Computed values

LaNiBC (P4/nmm, #129), (0 0 1) facet; learned potential, on a structure that it relaxed and DFT didn't; ΔE_ads of N* (MLFF energy, MLFF-optimised geometry) -1.11 eV; ΔE_ads of O* (MLFF energy, MLFF-optimised geometry) -0.67 eV; E_ads(N) − E_ads(O) (MLIP relaxation and energies) -0.45 eV
ScIr2Si2 (I4/mmm), (001) surface; PET-MAD, on a structure that it relaxed and DFT didn't; ΔE_ads of N* (MLFF energy, MLFF-optimised geometry) -0.61 eV